{"compound": "interstitial Ti in amorphous Si2N2O", "system": "charge +2, mean over cells' lowest sites", "method": "DFT-r2SCAN", "remark": "this method missed its lab check; a learned potential made the glass; the guest binds to a flaw of the glass in some cells", "distance from Ti to its nearest atom [Å]": 1.84}